compound	symmetry	method	calculated band gap [eV]
AuSe6Br2	#2	HSE06	0.87